Calculations on NbNi2As3 in Pmc21 with r²SCAN+rVV10 yield a theoretical density of 8.10 g/cm3, a formation energy ΔE_cp relative to the most competing phases of 28 meV/atom, a cohesion energy of 4.75 eV atom⁻¹ and a density of states at the Fermi level of 0.38 per eV per atom.
Calculations on V3As2Se3 in P1 with r²SCAN+rVV10 yield a theoretical density of 5.60 g/cm3, a formation energy ΔE_cp relative to the most competing phases of 126 meV/atom and a cohesion energy of 4.33 eV atom⁻¹.